Calculations on Sr2Rh2Br [P63/mmc] with r²SCAN+rVV10 yield a formation enthalpy of -0.9 eV atom⁻¹. With r²SCAN+rVV10, we obtain for Ba3Pt4Bi4 [P-1] a formation enthalpy of -0.8 eV atom⁻¹. With r²SCAN+U, we obtain for LaNiNpO6 [P-31c] a formation enthalpy of -2.8 eV atom⁻¹. With r2SCAN meta-GGA, we obtain for Pd3Se2 [Cmcm] a formation enthalpy of -0.3 eV atom⁻¹. Calculations on Ca2Cu4ZnGa3 [P-4m2] with r2SCAN meta-GGA yield a formation enthalpy of -0.3 eV atom⁻¹. Calculations on YFe5P3 [Pnma] with r2SCAN meta-GGA yield a formation enthalpy of -0.6 eV atom⁻¹. Calculations on Zr2RhAs [P21/m] with r2SCAN meta-GGA yield a formation enthalpy of -1.0 eV atom⁻¹. Calculations on Ti2Ni2Au [P4/mbm] with r2SCAN meta-GGA yield a formation enthalpy of -0.5 eV atom⁻¹. With r²SCAN+rVV10, we obtain for Gd6FeBi2 [P-62m] a formation enthalpy of -0.6 eV atom⁻¹. With r²SCAN+rVV10, we obtain for AgRe2O8 [P-1] a formation enthalpy of -1.4 eV atom⁻¹. With r2SCAN meta-GGA, we obtain for Li2BaTiS4 [I-42m] a formation enthalpy of -1.8 eV atom⁻¹. With r²SCAN+rVV10, we obtain for RbAg2SbS4 [P3221] a formation enthalpy of -0.5 eV atom⁻¹. Calculations on VRu4Ge3 [I4/mmm] with r2SCAN meta-GGA yield a formation enthalpy of -0.3 eV atom⁻¹. Calculations on CaBePH [P3m1] with r2SCAN meta-GGA yield a formation enthalpy of -0.9 eV atom⁻¹. Calculations on La4SbP2Se [P2/m] with r²SCAN+rVV10 yield a formation enthalpy of -1.9 eV atom⁻¹. Calculations on YNi2In3 [P6/mmm] with r2SCAN meta-GGA yield a formation enthalpy of -0.3 eV atom⁻¹. With r2SCAN meta-GGA, we obtain for Sc6Co2Si [Immm] a formation enthalpy of -0.3 eV atom⁻¹. With r²SCAN+rVV10, we obtain for Ga4SnSe7 [Pc] a formation enthalpy of -0.7 eV atom⁻¹. With r²SCAN+rVV10, we obtain for EuZnSb2 [P4/nmm] a formation enthalpy of -0.7 eV atom⁻¹. Calculations on Ag2Cu2F5 [Cm] with r2SCAN meta-GGA yield a formation enthalpy of -1.4 eV atom⁻¹. With r²SCAN+rVV10, we obtain for BaCeCuS3 [Cmcm] a formation enthalpy of -2.0 eV atom⁻¹. With r2SCAN meta-GGA, we obtain for La3Ir3Si7 [Amm2] a formation enthalpy of -1.0 eV atom⁻¹. Calculations on Ca2MgPt3 [R-3m] with r2SCAN meta-GGA yield a formation enthalpy of -1.0 eV atom⁻¹. Calculations on lithiomarsturite (LiCa2Mn2Si5O14(OH)) with r²SCAN+U yield a formation enthalpy of -2.9 eV atom⁻¹.